Simulation summary

When the reaction butanal → C4H7O* + H* (by C-H scission) on OH-terminated a-MoO$_{3}$ (4.1 OH/nm²) as a model for molybdenum native oxide (1.46 nm² cell) is calculated with HSE06-D3(BJ)//r²SCAN+rVV10 (remark: r2SCAN+rVV10 missed its lab check on barriers; from a constrained structure, not a true saddle; its electronic state is in doubt; one patch of a glass that a learned potential made), the activation energy E$_{a}$ referenced to the adsorbed state is 2.16 eV and the E$_{TS}$ relative to the separated reactants is 1.23 eV.
We ran rev-vdW-DF2 on r²SCAN+rVV10 geometries on the reaction Si-OH + H2 → Si-H + H2O of one molecule with one Si-OH bond in amorphous SiO$_{2}$ containing one OH for every six silicon atoms (simulated as Si$_{36}$O$_{75}$H$_{6}$) (mean over 3 typical bonds) (remark: the same calculation in r2SCAN+rVV10 missed its lab check on reaction energies; the glass is a bond-switching model) and found that its reaction energy E$_{rxn}$ (w.r.t. the isolated molecule and bare glass, by-product outgassed, negative if downhill) is 1.10 eV.